Simulation summary

B2NP (R3m); LDA (remark: doubtful: it includes the strain energy of another functional's geometry); formation energy: -0.43 eV per atom
ordered Si0.5Ge0.5O2 (Cmmm); PBE; formation energy: -2.09 eV per atom
ordered Si0.5Ge0.5C2N4 (P-43m); PET-OMAD-S (machine-learned potential); formation energy: -0.02 eV per atom
ordered MgSi0.5Ge0.5O3 (Cm); MACE-MPA-0+D3(BJ) (machine-learned potential); formation energy: -2.55 eV per atom
ordered GaTe0.25Se0.75 (Cm), ultrathin sheet, 1-layer-thick film; r²SCAN (remark: doubtful: it includes the strain energy of another functional's geometry); formation energy: -0.60 eV per atom
GeSb2Se4 (R3m), sheet, 1 layer; PET-MAD-S 1.6 (machine-learned potential) (remark: doubtful: it includes the strain energy of another functional's geometry); formation energy: -0.20 eV per atom
Sn2GeSi3N8 (Pm); LDA; formation energy: -0.79 eV per atom
ordered In0.25Ga0.75N (Cm); PET-MAD-S 1.6+D3(BJ) (machine-learned potential); formation energy: -0.54 eV per atom
ordered ZnS0.5Se0.5 (P3m1); PBEsol; formation energy: -0.73 eV per atom
ScInAlGaO6 (Cm); PBE (remark: doubtful: it includes the strain energy of another functional's geometry); formation energy: -2.43 eV per atom
Hf3TaW2N6 (P-6); SevenNet-0 (machine-learned potential); formation energy: -0.93 eV per atom
GeSb2Se2Te2 (R3m), ultrathin sheet, 1-layer-thick film; PET-OMat-S (machine-learned potential) (remark: doubtful: it includes the strain energy of another functional's geometry); formation energy: -0.15 eV per atom
ordered W0.5Mo0.5Se2 (C2/m); LDA (remark: doubtful: it includes the strain energy of another functional's geometry); formation energy: -0.67 eV per atom
Ti2WMoSi4 (Pmm2); PBE; formation energy: -0.35 eV per atom
Cd2HgSeTe2 (P3m1); PET-MAD-S 1.6 (machine-learned potential); formation energy: -0.50 eV per atom
HfNiGe2 (Pmn2_1); PBE (remark: doubtful: it includes the strain energy of another functional's geometry); formation energy: -0.35 eV per atom
IrNiGe2 (Pmn2_1); PET-OMat-S (machine-learned potential); formation energy: -0.32 eV per atom
SrBiO2I (Cmcm); PBEsol; formation energy: -1.95 eV per atom
HfTaN2 (P-6m2); PET-OMat-S (machine-learned potential); formation energy: -1.45 eV per atom
Sc8YGaN10 (P2/m); TPSS (remark: doubtful: it includes the strain energy of another functional's geometry); formation energy: -1.76 eV per atom
In2GaSb3 (Imm2); PET-MAD-S 1.6 (machine-learned potential); formation energy: -0.23 eV per atom
SrCaMg2O8 (P-1); MACE-MPA-0 (machine-learned potential); formation energy: -1.93 eV per atom
Ga6Te3SeS2, ultrathin sheet; PBE; formation energy: -0.45 eV per atom
YInSc5N7 (Cm); PET-MAD-S 1.6+D3(BJ) (machine-learned potential); formation energy: -1.92 eV per atom